DFT results

crystal; space group; system; method; remark; result
Mo₂CoB₂; Immm, No. 71; (100) slab, slab thickness = 11.0 Å; r2SCAN+rVV10; -; density of states within about 0.2 eV of the Fermi level 0.671 states/eV per atom
wurtzite GaP; P63mc; Rh substituting for Ga, 1 in 18; r²SCAN; -; substitution energy 1.77 eV
cubic Laves phase NbCo₂; -; Sb-on-Co substitution, doped with 25% antimony; r²SCAN; -; density of states within about 0.4 eV of the Fermi level 1.182 states/eV per atom
Ta₆MoW₄Co; Imm2, No. 44; -; r²SCAN; -; volume 16.4 Å³/atom
CaC2N2S2; P-1; -; HSE06; -; "lattice constant a 5.900 Å; lattice constant b 5.900 Å; lattice constant c 7.829 Å"
Sc₄PdIn₃; P4/mmm, No. 123; W-on-Sc substitution (12-fold site), doped with 12.5% tungsten; HSE06; -; density of states within about 0.4 eV of the Fermi level 0.535 states/eV per atom
ZrPt₄Hg₃Au; Fmm2, No. 42; -; PBEsol; -; formation energy -0.14 eV/atom
CaRuB; P4/nmm; neutral Ru interstitial, 24-atom cell, from the pure elements; rSCAN; doubtful: it includes the strain energy of another functional's geometry; formation energy 1.14 eV
CaFe₂BiO₆; R3, No. 146; Mn-on-Fe substitution (site 2 of 2), 1 of 8 replaced; PBEsol+DMFT; -; "largest lasting moment of a d shell in the paramagnet 4.327 μB; largest instantaneous moment of a d shell 4.407 μB"
NiCuTe; P4/nmm; (001) surface, 5.8 Å film; PBEsol+DMFT; -; "largest lasting moment of a d shell in the paramagnet 0.156 μB; largest instantaneous moment of a d shell 0.949 μB; mass enhancement of the quasiparticles 1.440"
TiNbMo; P3m1, No. 156; Ta-on-Mo substitution, 1 of 9 replaced; vdW-DF2; doubtful: it includes the strain energy of another functional's geometry; substitution energy 0.28 eV
sodium gadolinium sulfide; R-3m, No. 166; neutral Na self-interstitial, 28-atom supercell, elemental reference states; PBEsol; -; formation energy 1.14 eV